Simulation summary

InS (indium monosulfide), nanosheet, in the InSe lattice; DFT-PBEsol; VBM depth below vacuum 6.17 eV